Calculated properties

## monoclinic HfO2 (P21/c), C on O's site next to Lu on Hf's site, charge 0, spin 1/2, on the O site with 3 Hf at a mean 2.08 Å, about C1 symmetry, nucleus: Hf with 7 O at 2.05 to 2.22 Å, 3.07 Å from the atom with the most spin
r2SCAN on HSE06 geometries results
integrated spin magnetization in the atom's Voronoi volume: 0.008 electrons